DFT results

When ordered Sr$_{2.5}$Ca$_{0.5}$Ag (space group Immm, no. 71) is calculated with DFT-r2SCAN, the spectral reflectance R(λ) at 450 nm is 61 %, the spectral reflectance R(λ) at 550 nm is 65 %, the spectral reflectance R(λ) at 633 nm is 67 % and the spectral reflectance R(λ) at 650 nm is 68 %.
We ran r2SCAN+rVV10 on RhKP (space group P4/nmm, no. 129) and found that its spectral reflectance R(λ) at 450 nm is 37 %, its spectral reflectance R(λ) at 550 nm is 26 %, its spectral reflectance R(λ) at 633 nm is 21 % and its spectral reflectance R(λ) at 650 nm is 21 %.
When AlGa$_2$Ir$_2$NiHf$_3$ (space group Amm2, no. 38) is calculated with DFT-r2SCAN, the spectral reflectance R(λ) at 450 nm is 49 %, the spectral reflectance R(λ) at 550 nm is 47 %, the spectral reflectance R(λ) at 633 nm is 54 % and the spectral reflectance R(λ) at 650 nm is 54 %.
We ran DFT-r2SCAN on CuNiAs$_2$ (space group P$\bar{3}$m1, no. 164) and found that its spectral reflectance R(λ) at 450 nm is 62 %, its spectral reflectance R(λ) at 550 nm is 68 %, its spectral reflectance R(λ) at 633 nm is 73 % and its spectral reflectance R(λ) at 650 nm is 73 %.
We ran DFT-r2SCAN on Zn$_2$AgY (space group Fm$\bar{3}$m, no. 225) and found that its spectral reflectance R(λ) at 450 nm is 39 %, its spectral reflectance R(λ) at 550 nm is 45 %, its spectral reflectance R(λ) at 633 nm is 61 % and its spectral reflectance R(λ) at 650 nm is 60 %.
We ran DFT-r2SCAN on ZnCu$_5$Pt$_2$ (space group Pbam, no. 55) and found that its spectral reflectance R(λ) at 450 nm is 59 %, its spectral reflectance R(λ) at 550 nm is 63 %, its spectral reflectance R(λ) at 633 nm is 68 % and its spectral reflectance R(λ) at 650 nm is 69 %.
When Ga$_4$AgIr$_3$Sr$_2$ (space group P$\bar{4}$m2, no. 115) is calculated with DFT-r2SCAN, the spectral reflectance R(λ) at 450 nm is 57 %, the spectral reflectance R(λ) at 550 nm is 57 %, the spectral reflectance R(λ) at 633 nm is 59 % and the spectral reflectance R(λ) at 650 nm is 60 %.
We ran DFT-r2SCAN on La2Pd5Zn12 (space group R-3m) and found that its spectral reflectance R(λ) at 450 nm is 52 %, its spectral reflectance R(λ) at 550 nm is 60 %, its spectral reflectance R(λ) at 633 nm is 66 % and its spectral reflectance R(λ) at 650 nm is 67 %.
When Zn$_5$Ag$_6$Cu (space group Immm, no. 71) is calculated with DFT-r2SCAN, the spectral reflectance R(λ) at 450 nm is 62 %, the spectral reflectance R(λ) at 550 nm is 68 %, the spectral reflectance R(λ) at 633 nm is 86 % and the spectral reflectance R(λ) at 650 nm is 89 %.
When Ca$_7$As$_3$N$_2$ (space group Cmmm, no. 65) is calculated with r2SCAN+rVV10, the spectral reflectance R(λ) at 450 nm is 29 %, the spectral reflectance R(λ) at 550 nm is 22 %, the spectral reflectance R(λ) at 633 nm is 18 % and the spectral reflectance R(λ) at 650 nm is 17 %.
When Ag$_5$PtCa$_6$ (space group Cmmm, no. 65) is calculated with DFT-r2SCAN, the spectral reflectance R(λ) at 450 nm is 47 %, the spectral reflectance R(λ) at 550 nm is 67 %, the spectral reflectance R(λ) at 633 nm is 70 % and the spectral reflectance R(λ) at 650 nm is 70 %.
We ran DFT-r2SCAN on Cu$_4$IrSc$_5$ (space group P4/mmm, no. 123) and found that its spectral reflectance R(λ) at 450 nm is 30 %, its spectral reflectance R(λ) at 550 nm is 38 %, its spectral reflectance R(λ) at 633 nm is 49 % and its spectral reflectance R(λ) at 650 nm is 51 %.